Computed values

An O atom (bonded to 2 In, 1 Ga and 1 Zn; 3.20 Å from the defect) at interstitial H (charge -1; as a hydroxyl; nearest metals Zn at 2.5 Å, In at 2.7 Å, Ga at 2.9 Å, In at 3.0 Å and In at 3.0 Å) in amorphous InGaZnO4 cooled from the melt at 270 K/ps was studied in DFT (r2SCAN) (remark: not checked against measurements; a learned potential made the glass; it may ionize in a larger cell; metals trap two of the electrons, and in HSE06 such forms are almost never as stable as charge +1; without the cell's charged background, about 0.2 eV higher per unit of positive charge; with the core hole its sign may differ), where its initial-state ΔBE(O 1s) vs. the O mean in the defect-free film equals 0.59 eV and its O 1s binding energy shift without final-state effects, relative to the same atom in the absence of the defect equals -0.02 eV.